r2SCAN meta-GGA gives Rb$_2$Al$_2$Sb$_2$O$_7$ in #164 an energy above hull of 0.0 meV/atom, a cohesive energy of 4.92 eV/atom, a density of 4.10 g/cm³ and a formation energy with spin-orbit coupling of -2.329 eV/atom.
r2SCAN+rVV10 predicts that TlV3O6(SeO3)2 in P63 has an energy above hull of 0.0 meV/atom, a cohesive energy of 5.01 eV/atom, a density of 4.82 g/cm³ and a formation energy with spin-orbit coupling of -1.844 eV/atom.
r2SCAN+rVV10 predicts that MgV2O2F8 in C2/m has an energy above hull of 0.0 meV/atom, a cohesive energy of 5.02 eV/atom and a density of 2.87 g/cm³.
r2SCAN+rVV10 predicts that Cu3TaTe3Se in R3m has an energy above hull of 2 meV/atom, a cohesive energy of 4.23 eV/atom, a density of 6.96 g/cm³ and a formation energy with spin-orbit coupling of -0.356 eV/atom.